Computed values

Calculations on CoW (Pm-3m) with SevenNet-l3i5 (machine-learned potential) (remark: not the ground state) yield a volume of 13.6 Å³ per atom. Calculations on tetragonal ZnNi3 (I4/mmm, No. 139) with TM (remark: doubtful: it includes the strain energy of another functional's geometry) yield a formation energy of -0.13 eV per atom. With HSE06, we obtain for rhombohedral Sb6AlN3As4 (R3m, No. 160) (remark: doubtful: it includes the strain energy of another functional's geometry) a formation energy of 0.35 eV per atom. With LDA, we obtain for C2H5F6N2Bi (P21/c) a formation energy of -1.11 eV per atom. Calculations on TaCoNi2 (Amm2) with WC yield a density of states within about 0.2 eV of the Fermi level of 0.401 states/eV per atom. With PBEsol, we obtain for trigonal Na3Cu3Zn2NiO6 (P31m, No. 157) a density of states within about 0.4 eV of the Fermi level of 0.460 states/eV per atom, a spin polarisation near the Fermi level of -45.38 % and a largest spin moment on one atom of 1.194 μB. Calculations on Hg2Cd2S2TeSe (P4/mmm) with r2SCAN yield a volume of 23.4 Å³ per atom. Calculations on orthorhombic SnGeCSi5 (P222, No. 16) (+3% uniaxial deformation along [001], cell otherwise fixed) with PBEsol yield a calculated band gap of 0.00 eV.